* InGaZnO₄ with an amorphous structure, O atom (bonded to 1 In and 2 Ga; 2.50 Å from the defect) at interstitial H (charge +1; as a hydroxyl; nearest metals Zn at 2.2 Å, In at 2.5 Å, In at 2.6 Å, Ga at 2.6 Å and In at 2.7 Å): r2SCAN (remark: such values missed their lab check; a learned potential made the glass) C_Q (e²qQ/h) of ¹⁷O 4.91 MHz, asymmetry ηQ of the quadrupole coupling tensor 0.25